Compound	Space group	Method	Remark	Formation energy from the elements [eV atom⁻¹]
intermetallic ScZr2Ni2	P4/mbm	MACE-MPA-0 (machine-learned potential)	-	-0.35
sodium lithium strontium phosphide Na2Li2SrP2	R-3m	rev-vdW-DF2	doubtful: it includes the strain energy of another functional's geometry	-0.73
intermetallic NbCo4Ag	F-43m	DFT (PBEsol)	-	-0.02
VSiTe	P4/nmm	r²SCAN+D3(BJ)	-	-0.37